DFT results

BF2_ads on rhodium (111); RPBE//rev-vdW-DF2 (remark: the same calculation in rev-vdW-DF2 missed its lab check); formation energy E_f with respect to gaseous HF, BH3 and H2 -2.90 eV
thermal Mo ALD on Mo(110) with MoOCl3 as precursor and AlH3(N(CH3)3) as co-reactant, doses: 10 Pa for 2 s then 100 Pa for 10 s, with 5 s purges; a mean-field microkinetic model on rev-vdW-DF2 (worse than guessing on published processes) (remark: this model missed its lab check; saturation is unsure, as dense layers rebuild the surface; by-products leave only because the model's crowding weakens their binding; the cycles deposit an excess of the co-reactant's metal, off the film's composition, with solid MoC favoured; the co-reactant alone keeps depositing its own metal); net growth per cycle (GPC) of Mo at 200 °C 27 atoms/nm²
o-HfO2 (Pca21), nitrogen-vacancy pair (N_O–Vac_O), charge 0, spin 1/2, on the O site with 3 Hf at a mean 2.10 Å and the O site with 4 Hf at a mean 2.18 Å, about C1 symmetry, nucleus: O with 4 Hf at 2.13 to 2.29 Å, 2.13 Å from the atom with the most spin; DFT-HSE06 (remark: the electron may be partly the host's own); isotropic ¹⁷O HFCC -14.1 MHz; ¹⁷O dipolar hyperfine coupling T (A∥ = a_iso + 2T) -2.07 MHz; electric quadrupole interaction constant eQV_zz/h of O-17 -1.17 MHz; nuclear quadrupole coupling asymmetry η 0.76; Voronoi spin population of the atom 0.014 electrons; s-orbital spin population in the atom's PAW sphere 0.002 electrons
the aqueous conversion of [Sc(OH)4(H2O)2]⁻ (distorted octahedral, singlet) to [Sc(OH)4]⁻ (tetrahedral, singlet), balanced by liquid water; ωB97M-V/SMD//B3LYP-D4 with no outer waters (remark: not checked against measurements); standard Gibbs energy change at 25 °C -16.2 kJ/mol
cubic CoSi2 (Fm-3m), gold diffusing by the vacancy mechanism, occupying the Si lattice site, associated with a missing Si atom; DFT-r2SCAN (remark: this method missed its lab check); activation energy of diffusion at a fixed vacancy concentration 0.54 eV
polar o-Hf0.5Zr0.5O2 co-doped on the cation sublattice with Gd (12.5%) and Ta (12.5%), σ = 0, single SQS configuration, Hf12Zr12Gd4Ta4O64; DFT (LDA); average clamped static dielectric constant 24.3; static dielectric constant for E ∥ a (long axis), clamped cell 21.3; ε_22(0), electronic plus ionic, at fixed strain 26.9; static dielectric constant parallel to the polarization axis c at constant strain 24.6
4H-SiC (P63mc), iron dopant on a silicon site, 4H, hex. Si site, net charge +1, 1 unpaired spin, excl. free-carrier scattering, orientation avg.; r2SCAN + T-matrix and Boltzmann transport (remark: this method missed its lab check on dopants that give free carriers; the defect's scattering is probably a little low; leaves out scattering by the defect's spin or reorientation); threshold defect concentration (10% decrease in lattice thermal conductivity κ_lat, 300 K) 6.7e+18 cm⁻³; threshold defect concentration (50% decrease in lattice thermal conductivity κ_lat, 300 K) 1.4e+20 cm⁻³
monoclinic ordered Ga0.125Al0.875N (Cm), carbon interstitial defect, chemically ordered alloy; DFT-r2SCAN; d_min(C–N), q = +4 1.38 Å; d_min(C–N), q = +2 1.19 Å; d_min(C–N), q = +1 1.24 Å; d_min(C–N), q = -1 1.40 Å; d_min(C–N), q = -2 1.50 Å
tetragonal (P42/nmc) ZrO2 with Yb on 12.5% of the cation sites and compensating vacancies on 3.12% of the O sites, stress-free, one quasi-random Zr28Yb4O62 cell; DFT (LDA) (remark: the same calculation in r2SCAN+rVV10 missed its lab check); relative energy with respect to the ferroelectric Pca2_1 phase -56.6 meV per formula unit
an isolated pair of neutral V and Cs atoms, lowest electronic state found, relative to the separate atoms; scalar-relativistic CCSD(T) (remark: not checked against measurements; less sure, as one determinant describes the pair poorly); pair potential V(r) at r = 1.5 Å 25.37 eV; pair potential V(r) at r = 1.6 Å 17.25 eV; pair potential V(r) at r = 2.2 Å 1.630 eV; pair potential V(r) at r = 2.4 Å 0.641 eV; pair potential V(r) at r = 2.6 Å 0.046 eV; pair potential V(r) at r = 2.8 Å -0.298 eV
In diffusion in bulk fcc Cu; RPBE (remark: the same calculation in r2SCAN missed its lab check); energy barrier for migration of the pair formed by In on a Cu site and a Cu vacancy 0.71 eV
cubic BP (F-43m), substitutional Si solute on the P site at a coherent (111) twin boundary, rotation twin, charge state -1, relative to the same bulk site on the lower-energy side of the polar boundary; PBEsol on rescaled r2SCAN geometries (VASP) (remark: not checked against measurements; uncertain by about 0.005 eV from the potential step across the fault); site energy at 1.0 Å from the fault center toward the cation face (hexagonal stacking) -0.057 eV; relative energy of the site in a cubic-stacked layer 1.6 Å from the fault centre towards the anion-terminated face 0.015 eV
amorphous Si3N4 with 4.3 NH2 and 4.3 NH per 100 Å² of surface, reaction [C5HF6O2]* + RuO4 → [C5HF6O2]O2RuO2* at a full inhibitor layer of hexafluoroacetylacetone (enol) (bound by Hhfac + NH2* → C5HO2F6* + NH3; 1.7 per nm²), less one molecule per cell,, at a gas pressure of 10 Pa, in a 1.16 nm² simulation cell; transition-state theory on HSE06-D3(BJ)//r2SCAN+rVV10 (remark: not checked against measurements; its edge-sharing tetrahedra may be unusually reactive; one patch of a glass that a learned potential made; the slab has a lower form; with estimated vibrations); E_a(from adsorbed state, 250 °C) in the Arrhenius rate law 0.66 eV; log10(k/s⁻¹) from the adsorbed state at 250 °C 5.6; decadic logarithm of the reverse reaction rate constant, k in s⁻¹, at 250 °C -7.4; log10 of the forward rate per site in s⁻¹ at 250 °C, ignoring the reverse reaction -0.4
freestanding (010)-oriented nonpolar Pbcn ZrO2 thin film with a thickness of 4 cation layers, bare slab, Miller indices for a 5.0 × 5.6 × 5.2 Å cell; LDA on r2SCAN+rVV10 geometries (remark: not checked against measurements; the Pbcn crystal isn't quite a minimum; it may have no barrier to the lower form; only metastable); E_surf (mean of both faces) 2.6 J/m2; E − E(bulk monoclinic P21/c) 1265.2 meV per cation; absolute vacuum-level difference between the two surfaces 0.01 eV
β-Mo2N(001) slab with a layer of F adatoms on its Mo/N-terminated surface, simulation cell of 1.08 nm² in the surface plane; rev-vdW-DF2 (remark: lies above a mixture of thinner and denser layers in rev-vdW-DF2); work function at an adsorbate density of 7.4 nm⁻² 6.55 eV; q_Bader per adsorbate (average, 7.4 nm⁻²) -0.61 e
polar orthorhombic (Pca21) Hf0.5Zr0.5O2, (111) film at +3% biaxial strain, one quasi-random Hf16Zr16O64 cell, lowest unconstrained path found for polarization reversal in 32 formula units; HSE06 on r2SCAN+rVV10 geometries; calculated electronic band gap (at the transition state) 5.8 eV
substitutional F at the O site in low-density amorphous InGaZnO4 (ρ = 4.75 g/cm³), site: O, original neighbors: Zn 1.95 Å, Zn 2.00 Å, Zn 2.05 Å, In 2.06 Å, Fermi level: CBM, reference states: ½F2 and ½O2; HISS (remark: a learned potential made the glass; not checked against measurements; one site in one model); ΔE_f (charge +1) -0.74 eV; ΔE_f (charge -1) 0.62 eV
a-InGaZnO (In:Ga:Zn = 3:1:1), O atom (bonded to 2 In and 2 Zn; 3.66 Å from the defect) at interstitial H (charge -1; as H on metal; nearest metals Zn at 1.7 Å, In at 1.9 Å, In at 3.0 Å, In at 3.3 Å and Ga at 3.4 Å); DFT-r2SCAN (remark: not checked against measurements; a learned potential made the glass; usually not the lowest form at this charge; without the cell's charged background, about 0.2 eV higher per unit of positive charge; with the core hole its sign may differ); initial-state ΔBE(O 1s) vs. the O mean in the defect-free film -0.20 eV; O 1s binding energy shift without final-state effects, relative to the same atom in the absence of the defect 0.05 eV
cubic C (Fd-3m), substitutional vanadium, 1 × 10^20 defects per cm^3, each with charge -1 and 2 unpaired electrons, no phonon scattering by free carriers; PBEsol (partly with r2SCAN force constants) + T-matrix and Boltzmann transport (remark: the same calculation in r2SCAN missed its lab check on dopants that give free carriers; leaves out scattering by the defect's spin or reorientation; from a small supercell, whose images affect the defect strongly); lattice contribution to the thermal conductivity at 200 K 909 W/m-K; lattice contribution to the thermal conductivity at 400 K 475 W/m-K; lattice contribution to the thermal conductivity at 600 K 407 W/m-K
2H-MoSe2 (P63/mmc) with Ta on 12.5% of the Mo sites (2.0×10²¹ cm⁻³), bulk layered crystal, periodic array of neutral dopants, at the undoped r2SCAN+rVV10 lattice, no spin-orbit coupling; LAK on r2SCAN+rVV10 geometries (remark: not checked against measurements); depth of E_F below the valence-band edge for rigid undoped-host bands with the same hole count 0.464 eV; DOS(E_F) of the pristine host under equivalent rigid-band hole doping 1.3e+22 per eV per cm³
α-quartz SiO2, zirconium-fluorine pair (Zr_Si–F_i), charge -1, atom: Zr with 4 O at 1.97 to 2.02 Å and 1 F at 2.01 Å, part of the defect; HSE06 ΔSCF on r2SCAN geometries (remark: such values missed their lab check, which had only other elements); Zr 3d core-level binding energy shift relative to substitutional Zr on the Si site in charge state 0 -1.29 eV
bare Co(0001), reaction SiMe2(NMe2)2 → SiMe2(NMe2)* + NMe2* (SiMe2(NMe2)2 = bis(dimethylamino)dimethylsilane), 0.84 nm² cell, gas at 10 Pa; transition-state theory on r2SCAN+rVV10 (remark: this method missed its lab check on sticking probabilities; crowded by its periodic images; the product can fall back, so it assumes a further step that takes 1 s; with estimated vibrations); common logarithm of the net per-site reaction rate in s⁻¹ at 150 °C, competition from other reactions ignored 0.8; common logarithm of the net per-site reaction rate in s⁻¹ at 250 °C, competition from other reactions ignored -2.3; common logarithm of the net per-site reaction rate in s⁻¹ at 350 °C, competition from other reactions ignored -4.7; common logarithm of the net per-site reaction rate in s⁻¹ at 450 °C, competition from other reactions ignored -6.4
vacuum-separated Hf0.5Zr0.5O2 (-111) slab containing 5 cation layers and constructed from the monoclinic structure (space group P21/c), Hf/Zr alternating plane by plane, after adsorption of 5 H2O per side per 44 Å² cell; r2SCAN+rVV10 (remark: the same calculation in HSE06 missed its lab check; some molecules are loosely bound and turn easily; sensitive to the arrangement of H; the k-mesh can miss a band edge); IP (bulk VBM, higher-vacuum-level side) 5.93 eV; IE from the bulk valence band edge (lower-E_vac face) 5.85 eV
asymmetric 33.6° grain boundary (-2 -13 5)/(-3 -3 2) (Σ33) in fcc Al; LAK + Landauer transport (remark: the same calculation in r2SCAN missed its lab check); specific resistance 0.420 fΩ m²; 1 − T̄ for electrons incident from the (-2 -13 5) grain (T̄ = mean transmission probability) 37.7 %; 1 − T̄ for electrons incident from the (-3 -3 2) grain (T̄ = mean transmission probability) 35.6 %; Landauer–Büttiker conductance per unit area 0.8717 ×10¹⁵ S/m²
dissociation of adsorbed AlH2I into adsorbed AlH2 and I on the Al/Rh-terminated RhAl(110) surface; RPBE//rev-vdW-DF2 (remark: the barrier may be far too high, as the path may not begin at the reactant's lowest pose; the saddle is mainly another motion than the bond's breaking); E_TS − E(gas-phase reactant) -1.94 eV
a-InGaZnO (In:Ga:Zn = 2:2:1), O atom (bonded to 2 In and 1 Ga; 1.91 Å from the defect) at interstitial H (charge +1; as a hydroxyl; nearest metals In at 2.6 Å, Ga at 2.6 Å, In at 2.7 Å, Ga at 2.7 Å and Ga at 3.0 Å); DFT-r2SCAN (remark: not checked against measurements; a learned potential made the glass; without the cell's charged background, about 0.2 eV higher per unit of positive charge; with the core hole its sign may differ); initial-state ΔBE(O 1s) vs. the O mean in the defect-free film 0.27 eV; O 1s binding energy shift without final-state effects, relative to the same atom in the absence of the defect 0.50 eV
the gas-phase dissociation Zr(CF3)(OMe)3 → Zr(CF3)(OMe)2 + OCH3; B2GP-PLYP-D3(BJ)//ωB97X-D3(BJ) (remark: not checked against measurements); 0 K bond dissociation energy 5.05 eV
aqueous cleavage of the Si-O bond of Si(OH)2-O in the ring Si(OH)2O(SiH2O)3 (a cluster model of SiO2) by H3PO4, microsolvated by 3 extra waters, 1 mol/L etchant, associative route; PBE0-D3(BJ)/SMD//B3LYP-D4 (remark: this method missed its lab check); free energy of activation ΔG_act (25 °C, max. rise from reactants or any prior minimum) 72.0 kJ/mol; log10 of the Eyring rate constant per bond (s⁻¹) at 25 °C and 1 M etchant 0.2
surface step SiHOC(CH3)(CHC(CH3)(O))* → acac* + SiH* on the Ni/Si-terminated NiSi(111) surface, acac: acetylacetonate; harmonic transition-state theory on optB88-vdW//rev-vdW-DF2 (remark: the same calculation in rev-vdW-DF2 missed its lab check on barriers); lg(k_fwd/s⁻¹) at 200 °C 6.4; lg(k_fwd/s⁻¹) at 300 °C 7.5; lg(k_fwd/s⁻¹) at 400 °C 8.3; log10 of the reverse rate coefficient in s⁻¹ per surface site at 300 °C, for unit coverages of the reacting species 3.0
BI2 + H⁻ channel of DEA to gaseous BHI2; PBE0-D3(BJ)//ωB97X-D3(BJ) (remark: not checked against measurements); thermochemical threshold E_th(0 K) 3.55 eV
α-Ge, substitutional molybdenum, charge-neutral, N↑ − N↓ = 2; DFT-r2SCAN; Mo self-force constant (same in all directions) 13.7 eV/Å²
amorphous Ga-Zn-O with Ga:Zn = 2:1, Zn atom (bonded to 4 O; 3.89 Å from the defect) at an O vacancy holding one H (charge -1; as H on metal; the missing O was bonded to 3 Ga; nearest metals Ga at 1.9 Å, Ga at 1.9 Å, Ga at 2.3 Å, Zn at 3.2 Å and Ga at 3.3 Å); HSE06 on r2SCAN geometries (remark: such values missed their lab check; a learned potential made the glass; metals trap two of the electrons, and in HSE06 such forms are almost never as stable as charge +1); ⁶⁷Zn quadrupole coupling C_Q (eQV_zz/h) 33.7 MHz